First-principles data

Task: estimate the (RPA+rSE)@PBEsol//r2SCAN+rVV10 result for the reaction HBr(g) → HBr(surface, split or whole) on SrTiO3(001) (tetragonal, SrO-terminated), bare before adsorption of 7.4 HBr per nm² (1.21 nm² cell) (remark: not checked against measurements; a rebuilt layer, which a real surface needn't reach; rSE may overbind here).
Answer: cumulative average reaction energy up to this coverage, starting from zero -1.82 eV

Task: estimate the r2SCAN+rVV10 result for the reaction O(g) → O(surface) on rearranged form of bare C54-TiSi2(001), after adsorbing 7.7 O per nm² (1.57 nm² cell) (remark: not checked against measurements; a rebuilt layer, which a real surface needn't reach).
Answer: cumulative average reaction energy up to this coverage, starting from zero -7.06 eV

Q: What does RPBE//r2SCAN+rVV10 give for the reaction O(g) → O(surface) on O adsorbed on clean Ag(100), coverage 12.0 nm⁻² (1.33 nm² cell) (remark: r2SCAN+rVV10 missed its lab check; a rebuilt layer, which a real surface needn't reach)?
A: The cumulative average reaction energy up to this coverage, starting from zero is -2.94 eV.

Task: estimate the r2SCAN+rVV10 result for the reaction HI(g) → I(surface) + 1/2 H2(g) on Si(111)(2×2) + 7.8 I/nm², adsorbed on the bare adatom–rest-atom surface (1.53 nm² cell) (remark: this method missed its lab check on metals; a rebuilt layer, which a real surface needn't reach).
Answer: cumulative average reaction energy up to this coverage, starting from zero -1.65 eV

Q: What does RPA@PBEsol//r2SCAN+rVV10 give for the reaction HF(g) → HF(surface, split or whole) on rearranged configuration of clean monoclinic ZrO2(001) after HF adsorption at 5.6 molecules/nm² (1.07 nm² cell) (remark: not checked against measurements; a rebuilt layer, which a real surface needn't reach)?
A: The cumulative average reaction energy up to this coverage, starting from zero is -1.92 eV.

Task: estimate the rev-vdW-DF2//r2SCAN+rVV10 result for the reaction HBr(g) → HBr(surface, split or whole) on initially bare Cu2O(111) surface at HBr coverage of 4.8 nm⁻² (1.24 nm² cell) (remark: not checked against measurements; a rebuilt layer, which a real surface needn't reach).
Answer: cumulative average reaction energy up to this coverage, starting from zero -1.82 eV and mean reaction energy between 2.4 nm⁻² and this coverage -1.53 eV

Q: What does RPBE//r2SCAN+rVV10 give for the reaction HF(g) → F(surface) + 1/2 H2(g) on bare TaN(100) in the cubic structure following fluorine adsorption, 10.4 × 10¹⁴ cm⁻² F added (0.77 nm² cell) (remark: not checked against measurements; r2SCAN+rVV10's magnetism here may be an artefact; the starting surface has a lower form)?
A: The cumulative average reaction energy up to this coverage, starting from zero is -1.40 eV.

Task: estimate the RPBE//r2SCAN+rVV10 result for the reaction O(g) → O(surface) on O adsorbed on clean Rh(111), coverage 4.0 nm⁻² (0.75 nm² cell) (remark: r2SCAN+rVV10 missed its lab check; r2SCAN+rVV10's magnetism here may be an artefact).
Answer: cumulative average reaction energy up to this coverage, starting from zero -4.60 eV

Task: estimate the RPBE//r2SCAN+rVV10 result for the reaction OH(surface) + 1/2 Br2(g) → Br(surface) + 1/2 O2(g) + 1/2 H2(g) on hydroxylated bixbyite Y2O3(111), with 3.1 bridging OH per nm², after replacing 2.1 OH per nm² by Br (1.94 nm² cell) (remark: not checked against measurements).
Answer: cumulative average reaction energy up to this coverage, starting from zero 1.08 eV

Q: What does RPBE//r2SCAN+rVV10 give for the reaction H2S(g) → S(surface) + H2(g) on S adsorbed on clean Ru(10-10), coverage 17.4 nm⁻² (0.92 nm² cell) (remark: r2SCAN+rVV10 missed its lab check; a rebuilt layer, which a real surface needn't reach; r2SCAN+rVV10's magnetism here may be an artefact)?
A: The cumulative average reaction energy up to this coverage, starting from zero is -0.71 eV.

Q: What does RPBE//r2SCAN+rVV10 give for the reaction 1/2 I2(g) → I(surface) on I adsorbed on clean Au(100), coverage 8.9 nm⁻² (1.34 nm² cell) (remark: r2SCAN+rVV10 missed its lab check; a rebuilt layer, which a real surface needn't reach)?
A: The cumulative average reaction energy up to this coverage, starting from zero is -0.34 eV and the mean reaction energy between 5.9 nm⁻² and this coverage is 0.09 eV.

Task: estimate the r2SCAN+rVV10 result for the reaction OH(surface) + HBr(g) → Br(surface) + H2O(g) on hydroxylated monoclinic HfO2(001), with 7.6 bridging OH per nm², after replacing 3.8 OH per nm² by Br (1.05 nm² cell) (remark: not checked against measurements).
Answer: mean reaction energy between 1.9 nm⁻² and this coverage 0.01 eV

Task: estimate the HSE06//r2SCAN+rVV10 result for the reaction HF(g) → HF(surface, split or whole) on 4H-SiC(11-20) with 7.5 HF nm⁻² adsorbed on the initially clean surface (1.07 nm² cell) (remark: r2SCAN+rVV10 missed its lab check on metals).
Answer: cumulative average reaction energy up to this coverage, starting from zero -3.86 eV and mean reaction energy between 3.7 nm⁻² and this coverage -3.85 eV

Q: What does r2SCAN+rVV10 give for the reaction 1/2 S2(g) → S(surface) on S adsorbed on clean Ir(100), coverage 0.9 nm⁻² (1.18 nm² cell) (remark: this method missed its lab check)?
A: The cumulative average reaction energy up to this coverage, starting from zero is -3.82 eV.

Task: estimate the r2SCAN+rVV10 result for the reaction H(surface) + HBr(g) → Br(surface) + H2(g) on H-capped Ge(100)-(2×1) dimer surface, one H per dimer atom, after Br substitution of 6.3 H per square nanometre (1.28 nm² cell) (remark: this method missed its lab check on metals).
Answer: cumulative average reaction energy up to this coverage, starting from zero -0.81 eV and mean reaction energy between 4.7 nm⁻² and this coverage -0.73 eV

Q: What does RPBE//r2SCAN+rVV10 give for the reaction HCl(g) → HCl(surface, split or whole) on (10-10) surface of GaN, capped with one OH per top-layer Ga and one H per top-layer N, after uptake of 2.0 HCl per nm² (0.99 nm² cell) (remark: not checked against measurements)?
A: The cumulative average reaction energy up to this coverage, starting from zero is -0.59 eV and the mean reaction energy between 1.0 nm⁻² and this coverage is -0.02 eV.

Q: What does r2SCAN+rVV10 give for the reaction HF(g) → F(surface) + 1/2 H2(g) on F-covered GaAs(110) at a coverage of 1.5 F atoms/nm², starting from the clean surface (1.35 nm² cell) (remark: this method missed its lab check on metals; a rebuilt layer, which a real surface needn't reach)?
A: The cumulative average reaction energy up to this coverage, starting from zero is -0.44 eV.

Q: What does HSE06//r2SCAN+rVV10 give for the reaction NH2(surface) + 1/2 Br2(g) → Br(surface) + 1/2 N2(g) + H2(g) on AlN(10-10) with NH2 singly capping each uppermost Al and H singly capping each uppermost N, 2.2 NH2 per nm² of which are substituted by Br (0.93 nm² cell) (remark: not checked against measurements)?
A: The cumulative average reaction energy up to this coverage, starting from zero is -0.36 eV.

Task: estimate the r2SCAN+rVV10 result for the reaction O(surface) + H2S(g) → S(surface) + H2O(g) on initially bare α-Al2O3(1-102), after replacing 0.8 O per nm² by S (1.22 nm² cell) (remark: not checked against measurements).
Answer: cumulative average reaction energy up to this coverage, starting from zero 0.63 eV

Task: estimate the r2SCAN+rVV10 result for the reaction HCl(g) → Cl(surface) + 1/2 H2(g) on (100) surface of Si0.5Ge0.5, reconstructed p(2×2) with buckled dimers and initially bare, after adsorbing 6.5 Cl per square nanometre (1.23 nm² cell) (remark: this method missed its lab check on metals; one random arrangement of the alloy).
Answer: cumulative average reaction energy up to this coverage, starting from zero -1.57 eV